DFT results

| Formula | Symmetry | Theory | Result |
|---|---|---|---|
| Ba₄BiBr₃ | Cmmm | r²SCAN+rVV10 | absorptive part of the interband relative permittivity at 0.5 eV 13; absorptive part of the interband relative permittivity at 0.75 eV 3.4; absorptive part of the interband relative permittivity at 1 eV 1.3; absorptive part of the interband relative permittivity at 1.25 eV 1.1; absorptive part of the interband relative permittivity at 1.5 eV 1.3; absorptive part of the interband relative permittivity at 2 eV 1.8 |
| CsTl2WCl8 | P2/m | r²SCAN+U+rVV10 | nearest-neighbour bond length d(W–Cl) 2.30 Å; nearest-neighbour bond length d(Tl–Cl) 2.89 Å; nearest-neighbour bond length d(Cs–Cl) 3.50 Å |
| Rb₄CePm₃S₈ | R3̄m | r²SCAN+rVV10 | electron effective mass for density of states calculations 0.91 mₑ; CB effective density of states at room temperature 2.2e+19 cm^-3; energy distance to the next-lowest conduction band with the same spin orientation 0.00 eV; energy separation to the opposite-spin conduction band minimum 0.03 eV; m*_DOS,h 16 mₑ; Nv at room temperature 1.6e+21 cm^-3 |
| Cs₆Au₂O | P2₁/c | DFT (r2SCAN) | mean atomic volume 49.6 Å^3/atom |
| K₃Zn(NO₃)Cl₄ | Pnma | DFT (r2SCAN) | average QTAIM atomic volume of K 20.9 Å3; average QTAIM atomic volume of Zn 12.3 Å3; average QTAIM atomic volume of N 5.8 Å3; average QTAIM atomic volume of Cl 35.0 Å3; average QTAIM atomic volume of O 15.8 Å3 |
| C12H10Br2N2Zn | P-1 | r²SCAN with spin–orbit coupling | SOC-induced valence-band spin splitting 0.00 meV; coefficient α of the SOC-induced valence-band spin splitting 0.00 eV Å; spin-splitting energy ΔE (CB) 0.00 meV; spin-splitting parameter α of the conduction band 0.00 eV Å |
| C₁₆H₁₆Br₂O₄S₂ | C2/c | r²SCAN with spin–orbit coupling | SOC-induced valence-band spin splitting 0.00 meV; coefficient α of the SOC-induced valence-band spin splitting 0.00 eV Å; spin-splitting energy ΔE (CB) 0.00 meV; spin-splitting parameter α of the conduction band 0.00 eV Å |
| LaCeOs₂As₂O₂ | P4mm | hybrid DFT (HSE06) | theoretical band gap 0.00 eV |
| Sc₈Mo | I4/mmm | DFT (r2SCAN) | average QTAIM atomic volume of Sc 19.9 Å3; average QTAIM atomic volume of Mo 45.8 Å3 |
| Sc₂TiPd₃ | Cmmm | DFT (r2SCAN) | nearest-neighbour bond length d(Ti–Pd) 2.62 Å; nearest-neighbour bond length d(Sc–Pd) 2.80 Å |
| K₃Ce₃NpS₈ | R3̄m | r²SCAN+rVV10 | nearest-neighbour bond length d(Np–S) 2.72 Å; nearest-neighbour bond length d(Ce–S) 2.85 Å; nearest-neighbour bond length d(K–S) 3.21 Å |
| Ba₂In₃Ge₂ | C2/m | DFT (r2SCAN) | single-crystal elastic constant C11 63.4 GPa; single-crystal elastic constant C12 25.3 GPa; single-crystal elastic constant C13 17.5 GPa; single-crystal elastic constant C22 60.7 GPa; single-crystal elastic constant C23 21.5 GPa; single-crystal elastic constant C33 67.2 GPa |